First-principles data

1. Cs2La2ZrSe6 (space group C2/m): r2SCAN+rVV10 theoretical E<sub>gap</sub> 2.1 eV
2. Ag3OsI2F6 (space group C2/m): r2SCAN shifted to the HSE06 gap theoretical absorption threshold measured from the band-gap energy 0.08 eV, direct absorption edge (α = 10 μm⁻¹) 4.83 eV, direct contribution to the absorption coefficient at 589 nm 2.2 per μm, ideal PCE at 0.5 μm absorber thickness (direct transitions only) 20.7 %